non-crystalline In–Ga–Zn oxide with [In]:[Ga]:[Zn] = 2:2:1, In atom (neighbours O at 2.07, 2.10, 2.13 and 2.13 Å; H at 2.27 Å; nearest metal In at 3.22 Å; 2.27 Å from the defect) at interstitial H (charge 0; as H on metal; nearest metals In at 2.3 Å, Ga at 2.3 Å, In at 2.4 Å, Ga at 2.4 Å and Ga at 2.9 Å) | HSE06 on r2SCAN geometries (remark: a learned potential made the glass; this method's Ga and In couplings were 30 to 70% too small in two measured radicals; the isotropic part lacks core polarization; this form is never the stable one in HSE06) | isotropic ¹¹⁵In hyperfine coupling -168 MHz | principal ¹¹⁵In hyperfine value (smallest in size) -153 MHz | principal ¹¹⁵In hyperfine value (middle in size) -173 MHz | principal ¹¹⁵In hyperfine value (largest in size) -177 MHz
the reaction Ru(PF2)(PF3)* → Ru(PF2)* + PF3* on Ru(0001) | harmonic transition-state theory on RPBE//rev-vdW-DF2 | log10 of the forward rate constant in s⁻¹ (200 °C) 10.7 | log10 of the forward rate constant in s⁻¹ (300 °C) 11.1 | log10 of the forward rate constant in s⁻¹ (400 °C) 11.3 | log10 of the backward rate constant in s⁻¹ (300 °C, per site at unit coverages) 10.1
clean Cu(111) single-crystal surface, ordered monolayer of the carboxylic acid C7HF5O2 (R-COOH → RCOO* + ½ H2, R = pentafluorophenyl), molecules packed at 3.64 per nm², 2 to a cell | BEEF-vdW on rev-vdW-DF2 geometries (remark: not checked against measurements) | reaction energy per molecule (from the uncoated surface and the gas, negative if favourable) -0.81 eV | work function of the uncoated surface 4.97 eV
monoclinic HfO2 (P21/c), C on O's site, on the O site with 3 Hf neighbours at a mean 2.08 Å, net spin 0 μB at charge +4 and 1 μB at charge +3, in a metastable form at charge +4 | r²SCAN (remark: it has rearranged away from the named sites; such values missed their lab check) | relaxation energy (charge +4, from the geometry of charge +3) 1.25 eV | Huang Rhys factor (charge +4, from the geometry of charge +3) 33 | effective phonon energy (charge +4, along the +4/+3 configuration coordinate) 32 meV | relaxation energy (charge +3, from the geometry of charge +4) 1.26 eV | Huang Rhys factor (charge +3, from the geometry of charge +4) 34 | effective phonon energy (charge +3, along the +4/+3 configuration coordinate) 32 meV